Computed values

formula & space group & case & functional & result \\
\hline
La$_{3}$GeS$_{2}$ & C2/c, no. 15 & - & GGA-PBEsol & E$_{form}$ -1.79 eV per atom \\
Ti$_{2}$NbSb & Ama2, no. 40 & under biaxial strain of -2.25% in the (001) plane & GGA-PBEsol & density of states N(E) averaged over approximately E$_{F}$ ± 0.2 eV 1.225 states/eV per atom; strain-induced change in total energy 10.35 meV/atom; average in-plane stress (σ$_{xx}$ + σ$_{yy}$)/2 (tensile > 0) -4.672 GPa \\